At the HSE06 level, a (100)-oriented surface of EuAgSeF (P4/nmm) (10.2 Å thick film) shows a net moment of 1.75 μB per atom.